DFT results

When Ca on Zr's site next to Ti on Zr's site in monoclinic ZrO2 in P21/c (charge -1, spin 1/2, about C1 symmetry, nucleus: Zr with 7 O at 1.99 to 2.35 Å, 2.19 Å from the atom with the most spin) is calculated with HSE (remark: this charge is never the stable one; the isotropic part lacks core polarization), the axial ⁹¹Zr hyperfine coupling b (A∥ = a + 2b) is -0.62 MHz.